Crystal & Symmetry & Functional & Computed minimum direct energy gap [eV] \\
\hline
CuHg2BSe4 & I-4, #82 & SOGGA11-X & 2.438 \\